First-principles data

## θ-Al2O3, Mg-for-Al substitution neighboring a Si-for-Al substitution, in its lowest form at each charge
HSE results
remark: the pair may not be bound; a charge isn't stable at this strain; not checked against measurements
Fermi level above E_V at which the stable charge state changes between 0 and -2, with +2% biaxial strain in the (001) plane: 6.507 eV

## α-quartz SiO2 (space group P3221), Mg on Si's site next to interstitial K, in its lowest form at each charge
HSE results
remark: the supercell may bias an open shell's anisotropy; depends on the cell's size; it may have changed its form; not checked against measurements
Fermi level above E_V at which the stable charge state changes between 0 and -1, with +2% biaxial strain in the (001) plane: 2.151 eV